DFT results

amorphous HfO2 with 6.7 OH per nm², surface O atom (bonded to H and Hf, and to Hf of the adsorbate; accepting an H bond from O; 2.1 Å below the adsorbate-free surface's top heavy atom) beside the adsorbed product of the step O-Hf(NMe2)3* + H2O → O-Hf(NMe2)2(OH)* + HNMe2 (earlier: Hf(NMe2)4 binds at O-H and loses NMe2 as HNMe2), coverage 0.84 per nm² / r²SCAN ΔSCF on r²SCAN+rVV10 geometries (remark: its lab check passed, but had no case like this; one small patch, and a learned potential made the glass; the product may have lower forms) / binding energy E_b of the oxygen 1s level with respect to the vacuum level of the surface without adsorbates (calibrated to one measured line) 536.21 eV / O 1s CLS relative to the substrate component 1.86 eV / O 1s XPS shift due to initial-state effects, measured from the substrate's own peak 0.96 eV / final-state (screening) contribution to the O 1s binding energy shift from the substrate line 0.90 eV